Relaxed structures from a DFT study of NF3 adsorbed on a free monolayer of WSe2

They can include metastable forms and reference structures, such as a clean host or a free molecule. Learned potentials proposed many of the starting structures, and made any amorphous part.

A slab (F3NSe32W16), relaxed in r2SCAN+rVV10 with the first atom held:
52
Lattice="13.1999 0 0 -6.5999 11.4314 0 0 0 20" pbc="T T F"
Se 1.65 0.953 5
Se 4.95 0.953 4.999
Se 8.249 0.952 4.999
Se 11.55 0.953 4.998
Se 0 3.811 4.999
Se 3.3 3.811 4.999
Se 6.601 3.811 5
Se 9.899 3.811 5
Se -1.65 6.669 4.999
Se 1.65 6.669 5
Se 4.949 6.669 4.999
Se 8.25 6.668 5
Se -3.3 9.527 4.999
Se 0 9.526 5
Se 3.299 9.526 5
Se 6.6 9.527 4.998
W 0 1.906 6.664
W 3.3 1.906 6.664
W 6.6 1.905 6.663
W 9.9 1.904 6.663
W -1.649 4.764 6.663
W 1.65 4.763 6.664
W 4.949 4.764 6.663
W 8.25 4.763 6.666
W -3.299 7.622 6.663
W -0.001 7.621 6.665
W 3.3 7.621 6.664
W 6.599 7.622 6.662
W -4.95 10.479 6.664
W -1.65 10.479 6.664
W 1.65 10.479 6.664
W 4.95 10.479 6.663
Se 1.65 0.953 8.328
Se 4.95 0.953 8.328
Se 8.25 0.953 8.329
Se 11.55 0.953 8.328
Se 0 3.811 8.328
Se 3.3 3.811 8.329
Se 6.598 3.809 8.327
Se 9.902 3.808 8.327
Se -1.651 6.668 8.329
Se 1.65 6.668 8.329
Se 4.95 6.668 8.329
Se 8.249 6.672 8.326
Se -3.3 9.526 8.328
Se 0 9.526 8.329
Se 3.3 9.527 8.329
Se 6.6 9.526 8.328
N 8.29 4.82 11.161
F 9.416 5.503 11.583
F 7.28 5.539 11.771
F 8.34 3.684 11.945
